| compound | space group | case | method | result |
|---|---|---|---|---|
| SbAsP2 | Cm, #8 | - | r2SCAN+rVV10 | upper limit of the phonon spectrum 442 1/cm; frequency of the highest longitudinal optical (LO) mode at the Γ point 437 1/cm; mean phonon frequency 203 1/cm; Debye characteristic temperature from the first moment of the phonon spectrum 389 K; largest phonon band gap 85 1/cm; energy of zero-point lattice vibrations 37.7 meV/atom |
| RhLaTeO6 | P-31c, #163 | - | hybrid DFT (HSE06) | ε_∞ 4.17; index of refraction 2.04; n_max − n_min 0.210; sub-gap reflectivity R 0.117; α_el 15.1 Å³ per formula unit |
| AgBF4 | Pnma | - | hybrid DFT (HSE06) | ε_∞ 2.17; index of refraction 1.47; n_max − n_min 0.003; sub-gap reflectivity R 0.037; α_el 4.73 Å³ per formula unit |
| Ti3GeO8 | C222, #21 | - | DFT (r2SCAN) | static dielectric constant ε_0 27.7 |
| GaAlSe3 | Cc | holes | r2SCAN + SOC | Seebeck coefficient S at room temperature and doping concentration 1e+18 cm⁻³ 591 μV/K; Seebeck coefficient S at room temperature and doping concentration 1e+19 cm⁻³ 395 μV/K; Seebeck coefficient S at room temperature and doping concentration 1e+20 cm⁻³ 215 μV/K; Seebeck coefficient S at room temperature and doping concentration 1e+21 cm⁻³ 76 μV/K |
| AgSO3F | P21, #4 | - | DFT (r2SCAN) | frequency of the most intense IR-active phonon 1219 1/cm; maximum IR mode intensity 823 km/mol; total IR intensity 2546 km/mol; highest polar LO phonon frequency 1328 1/cm |
| PdSe2 | P21/c, #14 | - | r2SCAN+rVV10 | vibrational Helmholtz energy A_vib at 50 K 29 meV/atom; vibrational Helmholtz energy A_vib at 100 K 24 meV/atom; vibrational Helmholtz energy A_vib at 200 K 3 meV/atom; vibrational Helmholtz energy A_vib at 298 K -29 meV/atom; vibrational Helmholtz energy A_vib at 600 K -171 meV/atom; vibrational Helmholtz energy A_vib at 1000 K -418 meV/atom |
| double perovskite RuLuSr2O6 | - | calculated at 300 K | DFT (r2SCAN) | Λ_median of heat-carrying phonons 23 nm; median group velocity of heat-carrying phonons 2.8 km s⁻¹; thermal-conductivity-weighted median phonon lifetime 8.5 ps |
| MgTe6O13 | R-3, #148 | calculated at 600 K | DFT (r2SCAN) | phonon thermal conductivity (κ_ph) 1.2 W m-1 K-1; k_L (no isotope scattering) 1.2 W m-1 K-1; lattice thermal conductivity at a grain size of 100 nm 1.1 W m-1 K-1; lattice thermal diffusivity α_L 0.43 mm²/s; ρc_v 2.68 MJ/(m³ K); heat-capacity-weighted anharmonic phonon linewidth as a percentage of frequency 7.6 |
| Ba3Al2N4 | Pnna | at 600 K | DFT (r2SCAN) | frequency at which the normalised accumulated lattice thermal conductivity reaches 50% 218 1/cm; frequency at which the normalised accumulated lattice thermal conductivity reaches 90% 443 1/cm |
| ordered In0.5Al0.5Sb | P-4m2, #115 | calculated at 300 K | r2SCAN+rVV10 | phonon thermal conductivity (κ_ph) 16 W m-1 K-1; k_L (no isotope scattering) 16 W m-1 K-1; lattice thermal conductivity at a grain size of 100 nm 6.2 W m-1 K-1; lattice thermal diffusivity α_L 13 mm²/s; ρc_v 1.23 MJ/(m³ K); heat-capacity-weighted anharmonic phonon linewidth as a percentage of frequency 0.57 |
| Al2Co2Si | P-3m1, #164 | - | DFT (r2SCAN) | superconducting transition temperature for μ* = 0.10 0.00 K; superconducting transition temperature for μ* = 0.16 0.00 K |
| MgCa2P2 | Cmc21, #36 | calculated at 600 K | DFT (r2SCAN) | a-axis lattice thermal conductivity of a single 100 nm grain 2.1 W m-1 K-1; lattice contribution to the thermal conductivity along b within one grain of size 100 nm 1.3 W m-1 K-1; grain-interior phonon thermal conductivity parallel to c at 100 nm grain size 1.6 W m-1 K-1 |
| SrCaSi | Pnma | - | DFT (r2SCAN) | percent a-axis strain at 1% volumetric strain 0.39; relative change in lattice constant b (%) for a volume expansion of 1% 0.28; relative change in cell parameter c (%) for a relative volume change of 1% 0.33 |
| YCN2F | P21/m, #11 | calculated at 600 K | DFT (r2SCAN) | median speed of the phonons responsible for heat conduction along the easiest heat-flow direction 2.7 km s⁻¹; median lifetime of phonons carrying heat along the best-conducting direction 3.4 ps |
| double perovskite OsSm2LiO6 | - | calculated at 600 K | DFT (r2SCAN) | upper cut-off frequency enclosing 50% of the integrated spectral thermal conductivity κ(ω) for 100 nm grains 57 1/cm; upper cut-off frequency enclosing 90% of the integrated spectral thermal conductivity κ(ω) for 100 nm grains 227 1/cm |